Computed values

We ran HSE06-D3(BJ)//r²SCAN+rVV10 on MoO2Cl2 adsorbed on a full inhibitor layer of (dimethylamino)trimethylsilane (bound by SiMe3(NMe2) + H* → SiC3H9* + C2H7N; 2.0 per nm²), less one molecule per cell, on β-Si3N4(0001) with 6.0 × 10¹⁴ cm⁻² OH and 6.0 × 10¹⁴ cm⁻² NH (lateral cell area: 1.50 nm²) (remark: not checked against measurements; the slab has a lower form) and found that its molecular adsorption energy (negative if bound) is -0.87 eV. We ran r²SCAN+rVV10 on aniline adsorbed on model ruthenium native oxide, disordered RuO2 on Ru(0001), OH density 3.8 per nm² (lateral cell area: 1.57 nm²) (remark: not checked against measurements; one patch of a glass that a learned potential made) and found that its molecular adsorption energy (negative if bound) is -1.90 eV. When HfCl4 adsorbed on a full inhibitor layer of HCOOH (bound by HCOOH + OH* → CHO2* + H2O; 6.7 per nm²), less one molecule per cell, on OH-terminated amorphous HfO2 (6.7 OH nm⁻²) (lateral cell area: 1.19 nm²) is calculated with r²SCAN+rVV10 (remark: not checked against measurements; one patch of a glass that a learned potential made), the molecular adsorption energy (negative if bound) is -1.33 eV. When bis(ethylcyclopentadienyl)ruthenium adsorbed on a full inhibitor layer of isopropanol (bound by iPrOH → C3H7O* + ½ H2; 5.0 per nm²) on pristine TiN(100) (lateral cell area: 1.78 nm²) is calculated with r²SCAN+rVV10 (remark: not checked against measurements; its electronic state is in doubt), the molecular adsorption energy (negative if bound) is -0.57 eV. We ran r²SCAN+rVV10 on tetrakis(dimethylamido)hafnium adsorbed on a full inhibitor layer of iodoethane (bound by EtI → C2H5* + I*; 2.7 per nm²) on bare Cu(111) (1.48 nm² cell) (remark: not checked against measurements) and found that its molecular adsorption energy (negative if bound) is -0.75 eV. We ran rev-vdW-DF2//r²SCAN+rVV10 on (dimethylamino)dimethyl(octyl)silane adsorbed on clean W(110) surface (lateral cell area: 1.48 nm²) (remark: this method missed its lab check on desorption; crowded by its periodic images) and found that its molecular adsorption energy (negative if bound) is -1.90 eV. We ran rev-vdW-DF2//r²SCAN+rVV10 on Si3H8 adsorbed on methylated a-SiO2 (SiOCH model) with 2.8 Si-CH3 and 1.4 OH per nm² (lateral cell area: 1.45 nm²) (remark: not checked against measurements; one patch of a glass that a learned potential made; the slab may have a lower form) and found that its molecular adsorption energy (negative if bound) is -0.49 eV. When (benzene)(1,3-cyclohexadiene)ruthenium adsorbed on clean Ru(0001) surface (lateral cell area: 1.01 nm²) is calculated with r²SCAN+rVV10 (remark: crowded by its periodic images; the adsorbed molecule has a nearly broken bond), the molecular adsorption energy (negative if bound) is -4.02 eV. We ran r²SCAN+rVV10 on MoO2Cl2 adsorbed on a full inhibitor layer of bis(dimethylamino)dimethylsilane (bound by SiMe2(NMe2)2 → SiC6H17N2* + ½ H2; 2.0 per nm²) on clean Mo(110) surface (lateral cell area: 1.54 nm²) (remark: not checked against measurements; the adsorbed precursor is ionized, so this holds only at about one per cell) and found that its molecular adsorption energy (negative if bound) is -1.45 eV. When tetraisopropoxohafnium adsorbed on OH-terminated amorphous Al2O3 (7.2 OH nm⁻²) (lateral cell area: 2.22 nm²) is calculated with rev-vdW-DF2//r²SCAN+rVV10 (remark: not checked against measurements; includes a surface proton's move; one patch of a glass that a learned potential made; the slab has a lower form), the molecular adsorption energy (negative if bound) is -2.32 eV. When MoCl5 adsorbed on a full inhibitor layer of acetic acid (bound by AcOH + OH* → C2H3O2* + H2O; 4.5 per nm²), less one molecule per cell, on hydroxylated m-ZrO2(-111) with 4.5 bridging OH/nm² (lateral cell area: 1.33 nm²) is calculated with optB88-vdW//r²SCAN+rVV10 (remark: not checked against measurements), the molecular adsorption energy (negative if bound) is -1.12 eV.